Calculated properties

r2SCAN gives an O atom (bonded to 1 In, 1 Ga and 1 Zn; 2.97 Å from the defect) at an O vacancy (charge +2; the missing O was bonded to 1 In, 1 Ga and 2 Zn; nearest metals Zn at 2.6 Å, In at 2.6 Å, Ga at 2.7 Å, Zn at 2.8 Å and Ga at 3.2 Å) in amorphous indium gallium zinc oxide with an atomic ratio of In:Ga:Zn = 1:1:4 (remark: not checked against measurements; a learned potential made the glass; without the cell's charged background, about 0.2 eV higher per unit of positive charge; with the core hole its sign may differ) an initial-state O 1s binding-energy shift (relative to its element's mean in the defect-free film) of 0.25 eV and an initial-state O 1s binding-energy shift (relative to the same atom without the defect) of 0.38 eV. LAK on r²SCAN geometries predicts that an O atom (bonded to 2 In and 2 Zn; to 1 In and 2 Zn without the defect; 3.95 Å from the defect) at an O vacancy (charge 0; the missing O was bonded to 2 In and 1 Zn; nearest metals In at 1.9 Å, Zn at 2.3 Å, Zn at 2.6 Å, In at 2.7 Å and Zn at 3.2 Å) in amorphous indium gallium zinc oxide with an atomic ratio of In:Ga:Zn = 2:1:2 (remark: such values missed their lab check; a learned potential made the glass; it may ionize in a larger cell) has a quadrupole coupling C_Q of ¹⁷O of 2.87 MHz. PBEsol + harmonic transition-state theory on rescaled r²SCAN geometries and vibrations gives interstitial He (Heᵢ) diffusion in palladium silicide (No. 189) (in the slowest direction, along [001]) (remark: not checked against measurements) a log10 of the diffusivity in m²/s (100 °C) of -31.6, a log10 of the diffusivity in m²/s (400 °C) of -20.0, a log10 of the diffusivity in m²/s (800 °C) of -14.7, an activation energy of diffusion (Arrhenius slope at 400 °C) of 1.93 eV and a log10 of the diffusion prefactor D0 in m²/s (400 °C) of -5.6. RPBE ΔSCF on r²SCAN+rVV10 geometries predicts that an F atom (in C4HF5, which has no bond to the surface; bonded to C; F-C 1.34 Å) of reacted hexafluorobutadiene (split into C4HF5 (with H from the slab, with no bond to the surface) and HF (with H from the slab, with no bond to the surface)) on (111)-oriented TiN with O on every N site of the next growth layer and H attached to one of every three such O atoms (coverage 1.08 per nm²) (remark: not checked against measurements; an idealized termination; other products may be lower; a charge-transfer final state, so the main line may lie higher) has a core-level F 1s binding-energy shift (relative to F bonded to C in gaseous C4F6, F-C 1.35 Å, after adding the adsorbate-free surface's work function) of -2.91 eV. transition-state theory on rev-vdW-DF2//r²SCAN+rVV10 predicts that the reaction O-Mn(EtCp)* + NH3 → O-Mn(NH2)* + EtCpH (co-reactant's ligand exchange; following O-H* + Mn(EtCp)2 → O-Mn(EtCp)* + EtCpH; the grafted Mn is bonded to one O and one OH of the surface) on OH-terminated α-cristobalite SiO₂(101), 4.9 single SiOH/nm² (1.63 nm² cell) (remark: r2SCAN+rVV10 missed its lab check on barriers; a lower path may exist) has a log10 of the rate of crossing the barrier in s⁻¹ (from the gas at 1 Torr, per free site, 100 °C) of -3.4, a log10 of the rate of crossing the barrier in s⁻¹ (from the gas at 1 Torr, per free site, 200 °C) of -2.3, a log10 of the rate of crossing the barrier in s⁻¹ (from the gas at 1 Torr, per free site, 300 °C) of -1.5, a log10 of the rate of crossing the barrier in s⁻¹ (from the gas at 1 Torr, per free site, 400 °C) of -1.0, a log10 of the rate constant of crossing the barrier in s⁻¹ (from the adsorbed state, 100 °C) of -3.2 and a log10 of the rate constant of crossing the barrier in s⁻¹ (from the adsorbed state, 200 °C) of 0.0. r²SCAN+rVV10 gives W-substitutional Lu in freestanding ML 2H-WS₂ (remark: such values missed their lab check) a transition level above valence band (-1/-2) of 1.95 eV, a transition level below conduction band (-1/-2) of 0.03 eV and a transition level relative to the vacuum level (-1/-2) of -4.01 eV. HSE06 gives B-site Sc in cubic boron arsenide (net spin 1 μB at charge +1 and 0 μB at charge 0) (remark: it has rearranged away from the named sites; such energies were too low in their lab check) a vertical emission energy if radiative (electron capture at charge +1) of 1.25 eV and a vertical photoionization energy (hole release from charge +1) of 0.58 eV. binary-encounter-Bethe (BEB) theory on G0W0 levels//ωB97X-D3(BJ) gives gaseous MoF5Cl (name: chloropentafluoromolybdenum) (remark: not checked against measurements) a peak total electron-impact ionization cross section of 12.7 Å² and an electron energy at the peak of the ionization cross section of 105 eV. HSE06 gives Al-site Zr paired with N-site O in aluminum nitride (charge +1, spin 1/2, about Cs symmetry, nucleus: N with 3 Al at 1.87 to 1.88 Å and 1 Zr at 2.21 Å, 2.21 Å from the atom with the most spin) an isotropic ¹⁴N hyperfine coupling a of -2.60 MHz, an axial ¹⁴N hyperfine coupling b (A∥ = a + 2b) of 1.87 MHz, a quadrupole coupling eQVzz/h of ¹⁴N of 0.35 MHz, a field-gradient asymmetry η of 0.15, a net spin on the atom (in its Voronoi cell) of 0.055 electrons and a net s spin on the atom (in its PAW sphere) of -0.001 electrons. r2SCAN predicts that an O atom (bonded to 2 In and 2 Zn; 3.11 Å from the defect) at an O vacancy (charge +2; the missing O was bonded to 2 In and 1 Zn; nearest metals In at 2.1 Å, Zn at 2.2 Å, In at 2.3 Å, Zn at 2.6 Å and Zn at 3.2 Å) in amorphous In-Zn oxide (In:Zn = 1:2) (remark: such values missed their lab check; a learned potential made the glass) has a quadrupole coupling C_Q of ¹⁷O of -3.16 MHz and a field-gradient asymmetry η of 0.81. HSE06 predicts that Al-site La paired with O-site C in alpha-alumina (No. 167) (charge +1, spin 1/2, about C1 symmetry, nucleus: Al with 5 O at 1.83 to 1.98 Å and 1 C at 2.26 Å, 2.26 Å from the atom with the most spin) (remark: this charge is never the stable one) has a quadrupole coupling eQVzz/h of ²⁷Al of -2.94 MHz, a field-gradient asymmetry η of 0.60, a net spin on the atom (in its Voronoi cell) of 0.059 electrons, a net s spin on the atom (in its PAW sphere) of 0.008 electrons, a net p spin on the atom (in its PAW sphere) of 0.016 electrons and a net d spin on the atom (in its PAW sphere) of 0.008 electrons. LAK on r²SCAN geometries gives an O atom (bonded to 4 In; 3.77 Å from the defect) at an O vacancy (charge +2; the missing O was bonded to 3 In and 1 Ga; nearest metals In at 2.1 Å, Ga at 2.2 Å, In at 2.3 Å, In at 2.6 Å and Ga at 3.4 Å) in amorphous indium gallium oxide with an atomic In:Ga ratio of 1:1 (remark: such values missed their lab check; a learned potential made the glass) a quadrupole coupling C_Q of ¹⁷O of 1.76 MHz. HSE06 (relaxed in HSE06) + transition-state theory with r²SCAN prefactors gives an O vacancy in amorphous InGaZnO4 (cooled at 270 K/ps) (168-atom sample no. 6) (remark: a learned potential made the glass; not checked against measurements) a log10 of the diffusivity's Arrhenius prefactor in cm²/s (charge +2, 100 to 400 °C) of -1.6. PBEsol with a finer k-mesh on r²SCAN+rVV10 geometries gives a shorted capacitor of polar (Pca21) Hf0.5Zr0.5O2 (001) between RuAl(110) electrodes (8 cation planes thick, ordered alloy, CsCl-type RuAl strained to fit the film, abrupt single-domain model, polarization counted from cubic fluorite, with 1/2 O removed and 1/2 F added for each outermost cation at its top interface, polarized away from the top interface) (remark: the same calculation in HSE06 missed its lab check) an electron barrier (interface that the polarization points away from) of 1.31 eV, an electron barrier (interface that the polarization points toward) of 1.46 eV, a hole barrier (interface that the polarization points away from) of 2.74 eV and a hole barrier (interface that the polarization points toward) of 2.59 eV. r2SCAN predicts that an O atom (bonded to 3 In and 1 Zn; 3.13 Å from the defect) at an O vacancy (charge 0; the missing O was bonded to 2 In and 1 Ga; nearest metals In at 1.4 Å, Ga at 1.8 Å, In at 2.9 Å, In at 3.3 Å and Zn at 3.5 Å) in amorphous indium gallium zinc oxide with an atomic ratio of In:Ga:Zn = 3:1:1 (remark: not checked against measurements; a learned potential made the glass; includes a lasting rearrangement of the glass; with the core hole its sign may differ) has an initial-state O 1s binding-energy shift (relative to its element's mean in the defect-free film) of 0.22 eV and an initial-state O 1s binding-energy shift (relative to the same atom without the defect) of 0.27 eV. r²SCAN ΔSCF gives Hf-site Ga paired with Hf-site Al in ordered Hf₀.₅Zr₀.₅O₂ (No. 7) (polar orthorhombic phase, Hf and Zr in alternate (001) planes, charge -2, atom: O with 1 Al at 1.86 Å and 2 Zr at 2.01 to 2.16 Å, 1.9 Å from the defect) (remark: such values missed their lab check) a core-level O 1s binding-energy shift (relative to the same site in the perfect crystal) of -1.04 eV, a core-level O 1s binding-energy shift (relative to the mean over O's sites in the perfect crystal) of -0.82 eV, an initial-state part of the O 1s shift (relative to the same site in the perfect crystal) of -1.13 eV and a final-state (screening) part of the O 1s shift (relative to the same site in the perfect crystal) of 0.09 eV. DD-r²SCAN gives a vacancy on the N sublattice paired with Si-site B in β-silicon nitride (on the N site with 3 Si neighbours at a mean 1.73 Å, net spin 0 μB at charge +2 and 1 μB at charge +1) (remark: one charge is never the lowest (negative U); such barriers missed their lab check, and real ones can be far lower) a Marcus capture barrier (electron capture at charge +2) of 0.89 eV, a classical capture barrier from the configuration-coordinate curves (hole capture at charge +1) of 0.00 eV and a Marcus capture barrier (hole capture at charge +1) of 0.00 eV. rev-vdW-DF2 gives solid Tb(C5Me5)2(allyl) (molecular crystal, space group I-4, 4 formula units per primitive cell) a mean Tb-C bond length of 2.653 Å, a shortest intermolecular C-H contact of 2.59 Å, a shortest intermolecular C-C contact of 3.31 Å and a shortest intermolecular H-H contact of 2.34 Å. r2SCAN predicts that the V_O + 2F defect close to the orthorhombic HfO₂(100)/amorphous SiO₂ interface (0.7 Å into the orthorhombic HfO2 from interface 1) (remark: one site in one model; a lower state of another sort isn't counted; includes a wider rearrangement of the stack; not checked against measurements) has a passivation reaction energy (negative if exothermic) exchanging atoms with F2 molecules (Fermi level at mid-gap of orthorhombic HfO2) of -7.95 eV and a passivation reaction energy (negative if exothermic) from 2 HF, releasing H2 (Fermi level at mid-gap of orthorhombic HfO2) of -2.32 eV. PBEsol on r²SCAN+rVV10 geometries gives the 8-formula-unit SrZrO₃ perovskite supercell with 1 Zn substituted for Sr (stress-free, space group Pm, pseudocubic axes a ≤ b ≤ c) (remark: this method missed its lab check) an optical permittivity along a of 4.76, an optical permittivity along b of 4.67 and an optical permittivity along c of 4.64. r²SCAN+rVV10//rev-vdW-DF2 gives the reaction CH3CH(CH3)NH* → CH3CH(CH3)N* + H* on Al/Cu-terminated θ-CuAl2(101) (remark: the same calculation in rev-vdW-DF2 missed its lab check) an activation barrier from the adsorbed reactant of 1.59 eV. rev-vdW-DF2 predicts that the band of the antisymmetric deformation of CH3 bonded to Al (2 modes per cell) at the reacting site after the step AlMe2(OiPr) → AlMe(OiPr)* + Me* on clean Mo(110) surface (1.1 nm² cell) (remark: not checked against measurements; the product may have lower forms) has an infrared intensity (per cell, field normal to the surface) of 0.3 km/mol. PBEsol at r²SCAN's lattice predicts that Al on Y's site next to Zr on Y's site in cubic Y2O3 (Ia-3) (charge +1, C1 symmetry, local vibrational mode: the highest of 2 found about its light atoms, mainly a stretch of O-Al) (remark: its lab check passed, but had no case like this; the structure may be metastable in r2SCAN) has a harmonic wavenumber of 646 cm-1. r2SCAN predicts that an O atom (bonded to 3 In and 1 Zn; 3.57 Å from the defect) at interstitial H (charge -1; as H on metal; nearest metals In at 1.8 Å, In at 1.9 Å, Zn at 2.8 Å, Ga at 2.9 Å and Zn at 3.2 Å) in amorphous indium gallium zinc oxide with an atomic ratio of In:Ga:Zn = 5:1:3 (remark: not checked against measurements; a learned potential made the glass; usually not the lowest form at this charge; without the cell's charged background, about 0.2 eV higher per unit of positive charge; with the core hole its sign may differ) has an initial-state O 1s binding-energy shift (relative to its element's mean in the defect-free film) of -0.15 eV and an initial-state O 1s binding-energy shift (relative to the same atom without the defect) of -0.06 eV.